Calculated properties

PET-OMAD-S (machine-learned potential) predicts that the (010) surface of Y6Zn5Al [Cmmm] (15.0 Å film) has a specific surface energy of 1.01 J m⁻².

r²SCAN predicts that the (101) surface of Hf4ZrCo5 [P4/mmm] (9.2 Å film) has a specific surface energy of 2.58 J m⁻².

r2SCAN+SOC gives clinopyroxene CaZnGe2O6(001) surface [No. 15] (10.5 Å thick) a specific surface energy of 0.94 J m⁻².

PBEsol+D3(BJ) predicts that GaAlSSe2(010) surface [No. 9] (11.5 Å thick) (remark: doubtful: it includes the strain energy of another functional's geometry) has a specific surface energy of 0.62 J m⁻².

PET-OMAD-S (machine-learned potential) predicts that the (001) surface of Sr5Ga2 [C2/c] (8.1 Å film) has a specific surface energy of 0.48 J m⁻².

DFT-LDA predicts that ordered Ba0.5Ca0.5(001) surface [No. 129] (9.0 Å thick) (remark: doubtful: it includes the strain energy of another functional's geometry) has a specific surface energy of 0.67 J m⁻².

MACE-MPA-0 (machine-learned potential) predicts that the (0001) surface of Co2Ga2Sn [P-3m1] (9.7 Å film) has a specific surface energy of 1.42 J m⁻².

DFT-LDA gives ZrNi3Ge2(10-10) surface [No. 194] (3.4 Å thick) (remark: doubtful: it includes the strain energy of another functional's geometry) a specific surface energy of 2.15 J m⁻².

vdW-DF2 predicts that Y5PdAl4(110) surface [No. 123] (10.0 Å thick) (remark: doubtful: it includes the strain energy of another functional's geometry) has a specific surface energy of 0.95 J m⁻².

r2SCAN+D4 gives Mg2Cd3Se2Te3(100) surface [No. 119] (8.9 Å thick) a specific surface energy of 0.41 J m⁻².

r²SCAN predicts that YScGa(001) surface [No. 62] (8.2 Å thick) has a specific surface energy of 1.19 J m⁻².

PET-OMat-S (machine-learned potential) gives LaRhNiSnAs(100) surface [No. 129] (4.3 Å thick) a specific surface energy of 0.83 J m⁻².